Simulation summary

| Formula | System | Method | Remark | E_rel (reference: polar phase) [meV per 10-atom cell] |
|---|---|---|---|---|
| a CuInP2S6-type monolayer of AgAlP2S6 | in a form with no polar shift, on its own relaxed lattice | r2SCAN+rVV10 | not checked against measurements; it has no polar well | -0.01 |
| CuInP2S6-type monolayer of AgInP2Se6 | without the polar distortion, lattice held at that of the polar form | r2SCAN+rVV10 | not checked against measurements; it has no polar well | -0.01 |
| CuInP2S6-type monolayer of AgScP2Se6 | undisplaced configuration, lattice relaxed independently | r2SCAN | not checked against measurements; it has no polar well | -0.03 |